Calculations on Mn12Ge5 in R32 with r2SCAN yield an atomic volume of 14.7 A^3/atom.
With r2SCAN, we obtain for AlPt2Pd6 in P4_2/mnm an atomic volume of 14.8 A^3/atom.